Relaxed structures from a DFT study of the aqueous cleavage of the Si-C bond of SiF3-CF3 (a cluster model of a low-k film, as made or after a plasma) by HF; 3 further explicit waters

They can include metastable forms and fragments. Learned potentials proposed many of the starting structures.

The reactants' complex (1 C, 7 F, 7 H, 3 O and 1 Si atoms, singlet), relaxed in B3LYP-D4 in a continuum of water:
19
pbc="F F F"
F -3.054 0.931 -1.658
Si -1.718 0.912 -0.822
F -0.836 -0.31 -1.275
F -2.064 0.799 0.71
C -0.76 2.541 -1.137
F -0.225 2.564 -2.375
F 0.247 2.704 -0.256
F -1.572 3.613 -1.027
F 2.361 -0.019 -0.199
O -0.399 -2.046 1.455
O 1.393 -2.632 -0.56
O 1.106 0.131 1.864
H 1.83 0.1 0.663
H 0.179 -2.375 0.723
H -0.329 -2.713 2.154
H 1.001 -2.76 -1.437
H 1.803 -1.744 -0.592
H 0.572 0.935 1.963
H 0.465 -0.633 1.807

The products' complex (1 C, 7 F, 7 H, 3 O and 1 Si atoms, singlet), relaxed in B3LYP-D4 in a continuum of water:
19
pbc="F F F"
F -2.225 -0.602 2.823
Si -1.001 0.202 1.995
F -0.284 0.593 3.405
F 0.234 1.017 1.158
C -0.827 0.897 -1.981
F 0.086 0.727 -2.955
F -1.627 -0.186 -1.975
F -1.583 1.962 -2.308
F -2.083 1.254 1.378
O 2.362 0.536 -0.502
O 1.149 -1.65 -0.621
O -0.597 -1.198 1.163
H 1.775 0.927 0.177
H 3.24 0.476 -0.091
H 1.724 -0.768 -0.645
H 0.412 -1.485 0.087
H 0.718 -1.761 -1.487
H -1.128 -1.979 1.386
H -0.346 1.039 -1.006

An intermediate (1 C, 7 F, 7 H, 3 O and 1 Si atoms, singlet), relaxed in B3LYP-D4 in a continuum of water:
19
pbc="F F F"
F -0.68 -0.553 -1.12
Si 0.64 -1.217 -0.322
F 0.343 -2.763 -0.868
F 1.958 -1.673 0.609
C 1.841 -0.734 -1.837
F 3.107 -0.37 -1.457
F 2.034 -1.745 -2.743
F 1.401 0.322 -2.593
F -0.374 -1.457 1.072
O -1.233 2.145 0.639
O -2.269 0.076 1.694
O 0.965 0.576 0.33
H -1.959 0.968 1.276
H -1.642 2.471 -0.181
H -1.136 2.921 1.218
H -1.557 -0.608 1.449
H -3.109 -0.191 1.274
H 1.48 0.64 1.152
H 0.189 1.193 0.41

An intermediate (1 C, 7 F, 7 H, 3 O and 1 Si atoms, singlet), relaxed in B3LYP-D4 in a continuum of water:
19
pbc="F F F"
F 0.72 0.672 -1.518
Si -0.634 1.316 -0.875
F -1.477 2.444 -1.694
F -1.141 0.846 0.616
C 0.449 2.73 -0.031
F 1.15 3.489 -0.927
F -0.287 3.623 0.698
F 1.387 2.244 0.838
F -1.559 0.094 -1.569
O 0.478 -0.799 2.262
O -0.733 -2.511 -1.271
O 1.198 -2.226 0.307
H -1.136 -1.629 -1.418
H -0.193 -0.178 1.924
H 0.03 -1.324 2.946
H -1.435 -3.06 -0.886
H 0.382 -2.346 -0.349
H 1.898 -1.745 -0.17
H 0.901 -1.639 1.119

The products' complex (1 C, 7 F, 7 H, 3 O and 1 Si atoms, singlet), relaxed in B3LYP-D4 in a continuum of water:
19
pbc="F F F"
F 1.099 1.604 -3.188
Si 0.593 1.417 -1.621
F 1.952 2.096 -1.053
F 0.561 -0.198 -1.734
C -0.269 -2.356 0.366
F 0.924 -2.811 -0.055
F -1.165 -2.582 -0.612
F -0.634 -3.091 1.434
F -0.789 2.209 -1.921
O 1.633 0.205 1.819
O 0.046 1.329 0.112
O -2.329 0.433 0.625
H -3.009 1.126 0.591
H -0.894 0.989 0.299
H 2.334 0.796 2.14
H -0.221 -1.292 0.62
H 0.681 0.903 0.781
H 2.102 -0.547 1.42
H -2.615 -0.231 -0.023
